Computed values

compound; space group; case; experimental value; theory; remark; result
Th4Y2CaSe12; P-31m, trigonal; -; -; r2SCAN+rVV10; -; magnetic moment per atom 0.0 μB per atom
Ba8Zr3TiSe2S14; Cmmm; no spin; -; vdW-DF3-opt2; -; D_calc 4.44 g/cm^3
Ga2Pt3GeSi3; Pcca, orthorhombic; (010) slab; -; r²SCAN; -; surface energy per unit area 0.9 J/m2
TaTiSc4C5; Cm, monoclinic; dilute N solute; -; r²SCAN; -; "enthalpy of solution of N substituting for C -3.87 eV; E_sol(N_C) at the solubility limit 0.13 eV; volume change per N atom substituting for C -2.4 Å³"
Mg7Mn2O10; C2; -; -; HSE06; -; calculated band-gap energy 2.1 eV
Ga2HgSe2; R-3m, rhombohedral; (0001) slab; -; the study of adsorption in HSE06 (starting from r2SCAN+rVV10's structures); -; HSE06 adsorption energy of CO 0.03 eV
CdSc5N5; P4/mmm; -; -; r²SCAN; -; "D_calc 4.89 g/cm^3; cohesive energy per atom 5.96 eV/atom; total DOS at the Fermi energy 0.058 per eV per atom"
CdAgCsS2; Cccm, orthorhombic; (010) slab; -; r2SCAN+rVV10; -; surface energy per unit area 0.3 J/m2
V2PbO7; P6_3/m, hexagonal; -; -; r2SCAN+U; -; enthalpy of formation -1.9 eV/atom
In3RuBa; Pm-3m, cubic; -; -; r²SCAN; -; enthalpy of formation -0.4 eV/atom
Nd7CO10; P-1, triclinic; -; -; HSE06; 4f levels left out; calculated band-gap energy 4.8 eV
ZrSrB2S6; R-3, rhombohedral; -; -; r²SCAN; -; magnetic moment per atom 0.0 μB per atom
Sn2Cs2O3; R-3m, rhombohedral; (0001) slab; -; r²SCAN; may be polar; surface energy per unit area 0.4 J/m2
FeHf(BO3)2; P-1; -; -; r2SCAN+U; -; "D_calc 5.81 g/cm^3; signed distance to the hull of all other phases (positive above) 5 meV per atom"
Ru8LaSr2CsAs8; P4/mmm, tetragonal; -; -; r²SCAN; -; bulk modulus K 74 GPa
Pd2CsAs2; C2/m, monoclinic; -; -; r²SCAN; -; bulk modulus K 36 GPa
Zr3Mg2N5; C2/m, monoclinic; (001) slab; -; r²SCAN; -; electron work function 2.5 eV
AgNa; Fm-3m, cubic; -; -; r2SCAN+rVV10; -; magnetic moment per atom 0.0 μB per atom
NaTaTe2; P63/mmc; (10-10) surface; -; r2SCAN+rVV10; -; electron work function 3.4 eV
Ga5Os2Si; Pnnm, orthorhombic; -; -; r²SCAN; -; "G 53 GPa; Young's modulus 142 GPa"
NbGaBa2O6; Fm-3m, cubic; -; -; r²SCAN; -; "D_calc 6.75 g/cm^3; signed distance to the hull of all other phases (positive above) -5 meV per atom; cohesive energy per atom 5.98 eV/atom"
WK3AsSe3; Pnma, orthorhombic; (010) slab; -; r²SCAN; -; IP 3.8 eV
B3S3Cl3; P6_3/m, hexagonal; -; -; optB86b-vdW; -; atomic volume 24 Å3/atom
Cd2Sn2SbAs3; C2; (31-1) surface; -; r2SCAN+rVV10; -; surface energy per unit area 0.6 J/m2
Zr2MgO5; C2/c, monoclinic; (310) slab; -; r²SCAN; -; IP 6.7 eV
aluminium sulfide; R-3c, rhombohedral; -; Al2S3 (P61): formation enthalpy -172.9 kcal/mol (298 K, combustion microbomb calorimetry); HSE06; -; enthalpy of formation -1.2 eV/atom
Ba4SbTe2Br; I4/mmm, tetragonal; -; -; r2SCAN+rVV10; -; bulk modulus K 30 GPa
MnSbS2Br; C2/m, monoclinic; (312) slab; -; r2SCAN+rVV10; -; surface energy per unit area 0.4 J/m2
Cu4AcLa; C2/m, monoclinic; (001) slab; -; r²SCAN; -; surface energy per unit area 0.9 J/m2
Ru6Mn5Sb5; I-4, tetragonal; -; -; r²SCAN; -; atomic volume 18 Å3/atom
BaAg2Se2; I4/mmm; -; -; r2SCAN+rVV10; -; magnetic moment per atom 0.0 μB per atom
samarium niobate; C2/c, monoclinic; -; -; r²SCAN; 4f moments left out; magnetic moment per atom 0.0 μB per atom